In₂CTe (R3m, #160), +2% biaxial strain in the (0001) plane, other dimensions held; PBE; energy relative to the unstrained cell 7.507 meV/atom; mean in-plane stress, positive in tension 2.299 GPa
InGaPSb (Pmm2), +1.2% biaxial strain in the (100) plane; PBE; energy relative to the unstrained cell 2.720 meV/atom; mean in-plane stress, positive in tension 1.312 GPa
Zn₂SSe (P-4m2, #115), -1.5% biaxial strain in the (100) plane; PET-MAD-S 1.6 (machine-learned potential); energy relative to the unstrained cell 3.908 meV/atom; mean in-plane stress, positive in tension -2.002 GPa
wurtzite HgS, -3.6% uniaxial strain along [11-20], other dimensions held; PBE; energy relative to the unstrained cell 8.211 meV/atom; uniaxial stress, positive in tension -2.681 GPa
Al₃P₂As (Imm2, #44), +2.4% biaxial strain in the (001) plane, other dimensions held; PET-MAD-S 1.6 (machine-learned potential); energy relative to the unstrained cell 12.38 meV/atom; mean in-plane stress, positive in tension 3.705 GPa
Ti₄AlN₃ (P6₃/mmc, #194), -2.4% uniaxial strain along [11-20]; PBE; energy relative to the unstrained cell 7.078 meV/atom; uniaxial stress, positive in tension -8.450 GPa
zincochromite (ZnCr₂O₄), -2.4% biaxial strain in the (001) plane; MACE-MPA-0 (machine-learned potential) (remark: not the ground state); energy relative to the unstrained cell 8.326 meV/atom; mean in-plane stress, positive in tension -5.162 GPa
Ga₃NO₃ (P6₃/m, #176), -0.5% biaxial strain in the (0001) plane; GFN1-xTB (tight binding); energy relative to the unstrained cell 0.406 meV/atom; mean in-plane stress, positive in tension -0.948 GPa
Pb3CdSe2Te2 (R3m), +2.25% shear strain between [11-20] and [1-100]; GFN1-xTB (tight binding); energy relative to the unstrained cell 1.233 meV/atom; shear stress 0.631 GPa
ZrSnSe₄ (P2/m, #10), +3% biaxial strain in the (100) plane; PBE+D3(BJ); energy relative to the unstrained cell 13.64 meV/atom; mean in-plane stress, positive in tension 2.785 GPa
CoNi₃Al₄ (P4/mmm, #123), -0.75% biaxial strain in the (001) plane; PET-OMat-S (machine-learned potential); energy relative to the unstrained cell 0.571 meV/atom; mean in-plane stress, positive in tension -1.001 GPa
CdI2-type HfS₂, -1% biaxial strain in the (0001) plane; MACE-MPA-0+D3(BJ) (machine-learned potential); energy relative to the unstrained cell 2.513 meV/atom; mean in-plane stress, positive in tension -1.902 GPa
WMoS₄, 2D form, -1.5% biaxial strain in its plane; SevenNet-l3i5 (machine-learned potential); energy relative to the unstrained cell 7.215 meV/atom; mean in-plane stress, positive in tension -2.708 N/m
SnGe₄Te₅ (Cm, #8), +2.4% biaxial strain in the (001) plane; r2SCAN; energy relative to the unstrained cell 8.078 meV/atom; mean in-plane stress, positive in tension 1.838 GPa
Na₆Cl₅Br (Cmmm, #65), -1% biaxial strain in the (010) plane; SevenNet-l3i5 (machine-learned potential); energy relative to the unstrained cell 0.754 meV/atom; mean in-plane stress, positive in tension -0.522 GPa
K₂TaNbO₆ (R3m, #160), -0.75% biaxial strain in the (0001) plane; rev-vdW-DF2; energy relative to the unstrained cell 1.631 meV/atom; mean in-plane stress, positive in tension -2.442 GPa